crystal  system  method  remark  result
Cu(111) with an adatom  reaction Cu* + 2 CH3COOH(g) → Cu(CH3COO)2(g) + H2(g) at the added Cu atom (originally bonded to 3 Cu), 1.37 nm² cell  rev-vdW-DF2//r2SCAN+rVV10  not checked against measurements  total reaction energy per atom removed 0.82 eV
amorphous HfO2 between TiN(001) electrodes with 5.2 more O per nm²  O atom (bonded to 5 Ti at 2.05 to 2.23 Å; 0.1 Å from the defect's centre; in the electrode's outer plane) at an N vacancy (in the electrode's outer plane) in a stack  LAK ΔSCF on r2SCAN geometries  atoms' shifts narrowly missed their lab check; one small model of the interface; the stack has a lower, rebuilt form; atoms move off their sites; the shift's zero is unsure by a few tenths of an eV  ΔBE(O 1s) vs. the defect-free a-HfO2 average at 3–5.5 Å from the metal 0.79 eV